| formula | space group | case | theory | remark | result |
|---|---|---|---|---|---|
| BaPd4B | Pnma | (001) surface, 11.9 Å film | PBEsol | - | work function Φ 3.1 eV |
| Ir3PtAl4 | #123 | neutral Al on the Pt site (Al_Pt), 32-atom cell, from the pure elements | MACE-MPA-0 (machine-learned potential) | - | defect formation enthalpy ΔHf 2.0 eV |
| RhIn6 | #123 | Zn at the In position (Zn_In) (site 1 of 3), 4.17% Zn | r2SCAN | - | lattice parameter along the a axis 4.560 Å; c lattice constant 7.948 Å; average distance from the dopant site to its 12 nearest neighbors 3.223 Å; volumetric strain based on volume per atom -1.518 % |
| (10-10)-oriented Ti3Ir2NiGa3 surface | #189 | 18.4 Å film | HSE06 | - | work function Φ 4.2 eV |
| (110)-oriented CsYHgSe3 surface | #63 | 8.1 Å film | r2SCAN | - | electron affinity 2.8 eV |
| ZrTi2NiSi4 | Pm | - | MGGAC | - | density of electronic states g(E) within roughly 0.4 eV on either side of the Fermi level 0.534 states/eV per atom |
| (001)-oriented NbFeGe surface | #62 | 10.5 Å film | r2SCAN+rVV10 | - | work function Φ 4.2 eV |
| CsFe2S3 | #12 | neutral S monovacancy (V_S) (6-fold site), 24-atom cell | r2SCAN | - | total spin magnetic moment of the cell 0.000 μB; maximum local spin moment 2.858 μB |
| HNiOF | #160 | Bi at the Ni position (Bi_Ni), 1 in 7 | HSE06 | doubtful: it includes the strain energy of another functional's geometry | substitution energy 4.1 eV |
| KTl2AgH4 | Imm2 | - | r2SCAN | doubtful: the cell and its end members may not have kept one structure | E_mix (ref. Tl3AgH4 and K3AgH4, both Imm2) -15.68 meV atom⁻¹ |
| (110)-oriented HfCu2 surface | #139 | 9.2 Å film | PET-OMat-S (machine-learned potential) | - | E_surf 1.5 J/m2 |
| IrRhGa8Al2 | #97 | - | r2SCAN | - | calculated bandgap energy 0.0 eV |
| TiBi4 | C2/c | (001) surface, 9.0 Å film | PBEsol | - | work function Φ 4.2 eV |
| Ca2Ag | P-62m | (10-10) surface, 21.2 Å film | PBEsol | - | E_surf 0.6 J/m2 |
| Mn3Fe4 | C2/m | - | LDA | - | total magnetic moment per atom 1.4 μB per atom |
| (100)-oriented TiPd5Cu2 surface | #139 | 5.9 Å film | r2SCAN | - | mean distance to the closest neighbouring atom 2.601 Å; distance between the top and bottom atomic planes of the slab 4.053 Å; shortest interatomic distance d_min 2.562 Å |